Computed values

Task: estimate the DFT-LDA result for trigonal ordered Cd0.5Mg0.5S0.5Se0.5 [P3m1] (under uniaxial strain of +1.5% in the [1-100] direction).
Answer: electron band mass 0.15 m_0

Measurements on unstrained SiC (6H, P63mc) find an electron mass of 0.69 m_e.
Q: What does GGA-PBEsol give for moissanite-6H (silicon carbide) ((0001) plane strained biaxially by +3%)?
A: The electron band mass is 0.40 m_0.

Q: What does TPSS give for hexagonal Ba3BPO7 [P6_3mc]?
A: The electron band mass is 0.60 m_0.

Q: What does rSCAN give for cubic CoVSi [F-43m]?
A: The electron band mass is 0.38 m_0.

Task: estimate the mBJ result for hexagonal AlYLa2O6 [P-6m2].
Answer: electron band mass 0.96 m_0

Q: What does DFT-LDA give for Sn4S5Se3 [Cm] (-3% biaxial strain in the (001) plane, other dimensions held) (remark: doubtful: the gap is so narrow that the bands may be inverted)?
A: The electron band mass is 0.33 m_0.

Task: estimate the PBE+D3(BJ) result for orthorhombic CdCsF2I [Pmmm] ((001) plane strained biaxially by -1%).
Answer: electron band mass 0.35 m_0

Q: What does DFT-LDA give for W4Se5Te3 [P3m1]?
A: The electron band mass is 0.55 m_0.

Task: estimate the GFN1-xTB (tight binding) result for tetragonal B2PN [P-4m2] ((001) plane strained biaxially by -2.4%) (remark: doubtful).
Answer: electron band mass 0.62 m_0

Task: estimate the GGA-PBE result for trigonal ordered CuIn0.5Al0.5O2 [P-3m1].
Answer: electron band mass 0.54 m_0

Task: estimate the GGA-PBE result for tetragonal sodium bismuth titanate [P4mm] (remark: doubtful: it relaxed to a cell whose proportions differ from the given one's by over 8%).
Answer: electron band mass 1.05 m_0

Q: What does DFT-LDA give for WMo3Te8 [Imm2] (-1.5% biaxial strain in the (010) plane, other dimensions held) (remark: doubtful)?
A: The electron band mass is 0.43 m_0.

Task: estimate the GGA-PBEsol result for rhombohedral ordered Na0.5Li0.5NbO3 [R3] ((0001) plane strained biaxially by -2.4%) (remark: doubtful: the result may have an error that comes from the set-up or the analysis).
Answer: electron band mass 1.61 m_0

Task: estimate the revPBE result for BaAl2HfO6 [P4/mmm] (at 7.5 GPa).
Answer: electron band mass 0.53 m_0

Task: estimate the AM05 result for rhombohedral AlInO3 [R3c] (lattice fixed to that of BiAlO3).
Answer: electron band mass 0.24 m_0

Task: estimate the r²SCAN result for monoclinic ordered LiTa0.5Nb0.5O3 [C2] ((100) plane strained biaxially by -1%).
Answer: electron band mass 1.60 m_0